DFT results

OsSi in No. 221, free-standing (110) slab, 0.83 nm thick,, 4-atomic-layer-thick film | PBEsol on rescaled r2SCAN geometries (remark: not checked against measurements) | excess energy over the bulk crystal (0 K) 0.394 eV/atom | excess energy per nominal surface area (0 K) 2.07 J/m²
polar orthorhombic (Pca21) HfO2 with Ba on 3.12% of the cation sites and W on 3.12% of the cation sites, stress-free, one quasi-random Hf30BaWO64 cell | r2SCAN+rVV10 | effective coordination number of O 3.3 | mean bond length of O 2.122 Å
chlorine substituting for oxygen in amorphous indium gallium oxide with In:Ga = 3:1 | DFT-r2SCAN (remark: a learned potential made the glass; not checked against measurements) | standard deviation over sites of the reaction energy of filling the O vacancy (from ½Cl2, charge +2 when empty and +1 when filled, Fermi level at the conduction band minimum) 0.61 eV
BN in No. 216, magnesium–vacancy pair moving on the boron sublattice, path: the lowest for long-range travel, charge -4 | DFT-r2SCAN (remark: the pair may not be bound; not checked against measurements) | lowest principal value of the saddle's elastic dipole less the ground state's orientation average (positive if it expands the crystal) -10.1 eV | middle principal value of the saddle's elastic dipole less the ground state's orientation average (positive if it expands the crystal) -2.7 eV | highest principal value of the saddle's elastic dipole less the ground state's orientation average (positive if it expands the crystal) 17.8 eV